Simulation summary

Calculations on hexagonal Pd₂Si (dipalladium silicide) (P6̄2m) (Fe₂P prototype, fully relaxed shear in the (011̄0)[0001] slip system) with r2SCAN meta-GGA yield a bond length d of the most stretched Pd–Pd pair at a shear strain of 0% of 2.821 angstrom, a bond length d of the most stretched Pd–Pd pair at a shear strain of 1.4% of 2.839 angstrom, a bond length d of the most stretched Pd–Pd pair at a shear strain of 3.5% of 2.870 angstrom and a bond length d of the most stretched Pd–Pd pair at a shear strain of 7% of 2.926 angstrom.